First-principles data

## interstitial Cu at the Σ7 (21-30) twin boundary in WC-type TaN, Γ = 1/0.90 atoms/nm²
DFT-PBEsol results
remark: not checked against measurements; it's nearly two separate defects in one place
segregation energy from an interstitial site in bulk TaN (negative if bound) (most stable site): -5.98 eV